First-principles data

Compound & System & Method & Remark & In 3d core-level shift (CLS) from the mean In binding energy in the pristine film [eV] \\
\hline
InGaZnO4 (amorphous, low density, 4.75 g/cm³) & In atom (neighbours O at 2.14, 2.17, 2.17, 2.22 and 2.52 Å; H at 1.83 Å; nearest metal Zn at 2.99 Å; 1.83 Å from the defect) at an O vacancy holding one H (charge -1; as H on metal; the missing O was bonded to 3 In; nearest metals In at 2.0 Å, In at 2.2 Å, In at 2.3 Å, Ga at 3.2 Å and Zn at 3.6 Å) & r²SCAN ΔSCF & not checked against measurements; a learned potential made the glass; it may ionize in a larger cell; metals trap two of the electrons, and in HSE06 such forms are almost never as stable as charge +1; without the cell's charged background, about 0.2 eV higher per unit of positive charge & 0.07 \\